DFT results

According to PBEsol, tetragonal IrCu(110) (P4/mmm) (3.8 Å thin film) has a surface energy σ of 2.6 J/m^2.
According to WC, orthorhombic CoFe(010) (Cmme) (7.9 Å thin film) has a surface energy σ of 2.9 J/m^2.